Calculated properties

crystal	symmetry	system	functional	remark	result
the reaction Ti(N(CH3)2)2(NH2)(Cp)* + H* → Ti(N(CH3)2)(NH2)(Cp)* + HN(CH3)2* on N/Ti-terminated TiN(100)	-	-	rev-vdW-DF2	-	Ti-N distance in the transition state (breaking bond) 2.74 Å; N-H distance in the transition state (forming bond) 1.38 Å; magnitude of the transition state's imaginary frequency (rigid slab) 1109 cm-1; net Bader charge on the adsorbate in the transition state -0.32 e; zero-point correction to the forward barrier 0.02 eV
amorphous In-Ga-Zn oxide (In:Ga:Zn = 1:3:6)	-	O atom (neighbours Zn at 1.87 Å (which has 4 O), Zn at 1.90 Å (3 O), Zn at 1.91 Å (4 O); 2.73 Å from the defect) at an O vacancy (charge +1; the missing O was bonded to 4 Zn; nearest metals Zn at 1.9 Å, Zn at 2.0 Å, Zn at 2.8 Å, Zn at 2.9 Å and Zn at 3.2 Å)	r²SCAN	not checked against measurements; a learned potential made the glass; this form is never the stable one in HSE06	isotropic ¹⁷O hyperfine coupling -52.7 MHz; principal ¹⁷O hyperfine value (smallest in size) -39.1 MHz; principal ¹⁷O hyperfine value (middle in size) -39.4 MHz; principal ¹⁷O hyperfine value (largest in size) -79.6 MHz
α-PbO2-type TiO2 with 4 Ga for Ti and 4 Ta for Ti in 8 formula units	-	lowest arrangement found, stress-free	LDA	the same calculation in r2SCAN+rVV10 missed its lab check; these methods wrongly put other TiO2 phases below rutile; the α-PbO2-type cell's phonons weren't tested	energy relative to the rutile phase -119.2 meV per formula unit
gaseous IrO2	-	name: iridium dioxide	ωB97X-D3(BJ)	-	Hirshfeld charge on the Ir atom 0.52 e; Hirshfeld charge on each O atom -0.26 e; Hirshfeld spin population on the Ir atom 0.93; Hirshfeld spin population on each O atom 0.03
low-density SiO2 glass	-	one CH4 molecule, at one cell's bottleneck, in a ring of 9 Si and 9 O atoms, centred 2.6 Å from the nearest atom of the undisturbed glass, closest contact H to O 2.38 Å, at the transition state	r2SCAN+rVV10	the glass is a bond-switching model	Bader charge of the molecule 0.01 e; longest bond length in the molecule 1.089 Å; largest displacement of an atom of the glass 0.33 Å; strain energy of the glass 0.15 eV
amorphous InGaZnO4 of low density (4.75 g/cm³)	-	H that isn't a hydroxyl's at interstitial H (charge 0; with a neutral H atom or a hole on O)	LAK on r2SCAN geometries	a learned potential made the glass; such forms are almost never the stable ones; some sites aren't minima in HSE06; most sites ionize in HSE06	isotropic ¹H hyperfine coupling (mean over 7 sites) 776 MHz; isotropic ¹H hyperfine coupling (lowest of 7 sites) 489 MHz; isotropic ¹H hyperfine coupling (highest of 7 sites) 1154 MHz; scatter (1σ) of the isotropic ¹H hyperfine coupling (over 7 sites) 241 MHz
wurtzite ZnO with Li on 8.33% of the cation sites and Sc on 8.33% of the cation sites	-	stress-free, one quasi-random Zn40Li4Sc4O48 cell	r²SCAN	not checked against measurements	electromechanical coupling kt² 9.6 %
ScF3(100) at its fivefold site	-	reaction Sc(acac)3* → Sc vacancy + Sc(acac)3(g) at a top Sc atom (originally bonded to 5 F), 1.62 nm² cell	RPBE//r2SCAN+rVV10	not checked against measurements; a state may be metastable; includes a rearrangement of the surface; the vacancy's form may be peculiar to r2SCAN+rVV10	desorption energy of the etch product -0.34 eV
the aqueous cleavage of the Ge-H bond of GeH2(SiH3)-H (a cluster model of SiGe) by HF	-	3 further explicit waters, etchant at 1 mol/L, direct path with no adduct	PBE0-D3(BJ)/SMD//B3LYP-D4	this method missed its lab check; ωB97M-V's barriers for Ge and SiGe are far above those from measured etch rates	Gibbs energy barrier at 25 °C (largest rise from the reactants or any minimum reached first) 141.8 kJ/mol; log10 of the Eyring rate per bond in s⁻¹ (25 °C, 1 mol/L of etchant) -12.0
amorphous In-Ga-Zn-O (In:Ga:Zn = 4:2:3)	-	Zn atom (neighbours O at 1.84, 1.91, 2.02 and 2.18 Å; nearest metal In at 2.98 Å; 3.22 Å from the defect) at interstitial H (charge +1; as a hydroxyl; nearest metals In at 2.7 Å, Ga at 2.7 Å, In at 2.8 Å, In at 2.8 Å and Ga at 3.2 Å)	HSE06 on r2SCAN geometries	such values missed their lab check; a learned potential made the glass	quadrupole coupling C_Q of ⁶⁷Zn -34.8 MHz; field-gradient asymmetry η 0.56
clean W(110) surface	-	HfCl4 adsorbed on a full inhibitor layer of diethyl sulfide (bound by Et2S → C2H5S* + C2H5*; 2.7 per nm²), less one molecule per cell,, 1.48 nm² cell	optB88-vdW//r2SCAN+rVV10	not checked against measurements	molecular adsorption energy (negative if bound) -2.28 eV
reaction NbCp(CO)3* → Nb(CO)3* + (Cp)* on Si-terminated NbSi2(10-12)	-	-	harmonic transition-state theory on optB88-vdW//rev-vdW-DF2	the same calculation in rev-vdW-DF2 missed its lab check on barriers; the saddle has no imaginary mode on a rigid slab; the surface itself rearranges; the barrier may be too low, as DFT didn't follow the whole path; the barrier may be far too high, as the path may not begin at the reactant's lowest pose; DFT didn't follow the whole path	log10 of the backward rate constant in s⁻¹ (300 °C, per site at unit coverages) 1.9
Al3Hf	I4/mmm	off-center O on Al's site, the 4d Al site, D022 structure	PBEsol	not checked against measurements	formation energy relative to that of O's most stable site (extreme Al-rich limit, where a native defect costs no energy) 2.81 eV; formation energy relative to that of O's most stable site (extreme Hf-rich limit, where a native defect costs no energy) 1.50 eV; formation energy relative to that of O's most stable site (chemical potentials midway between their two extremes) 1.87 eV
amorphous Si3N4 with 4.3 NH2 and 4.3 NH per 100 Å² of surface	-	reaction N-H* + Mo(NtBu)2(NMe2)2 → N-Mo(NtBu)2(NMe2)* + HNMe2 (Mo(NtBu)2(NMe2)2 = bis(tert-butylimido)bis(dimethylamido)molybdenum) at a full inhibitor layer of acetylacetone (enol) (bound by Hacac + NH2* → C5H7O2* + NH3; 3.4 per nm²), less one molecule per cell,, 1.16 nm² cell, gas at 10 Pa	transition-state theory on ωB97M-V//r2SCAN+rVV10	not checked against measurements; from a constrained structure, not a true saddle; its edge-sharing tetrahedra may be unusually reactive; one patch of a glass that a learned potential made; the slab has a lower form; with estimated vibrations	log10 of the reverse rate constant in s⁻¹ (250 °C) 7.6; log10 of the reaction probability per collision (250 °C) -31.5
Si substituting for Al at the Σ3 (112)[1-10] symmetric tilt grain boundary in CsCl-type NiAl	-	one solute atom per 0.80 nm²	r²SCAN	not checked against measurements	Rice-Wang change in the work of separation per solute atom (negative if embrittling) (solute at its most stable site on either fracture surface) -0.36 eV; change in the work of separation per area (solute at its most stable site on either fracture surface) -0.07 J/m²; free-surface segregation energy from a substitutional site in bulk NiAl (negative if bound) (solute at its most stable site on either fracture surface) -0.45 eV
C2H2 adsorbed on Rh(211)	-	-	RPBE//rev-vdW-DF2	the same calculation in rev-vdW-DF2 missed its lab check on binding energies	harmonic free energy of adsorption at 10 Pa (200 °C) -1.00 eV; harmonic free energy of adsorption at 10 Pa (300 °C) -0.74 eV; harmonic free energy of adsorption at 10 Pa (400 °C) -0.48 eV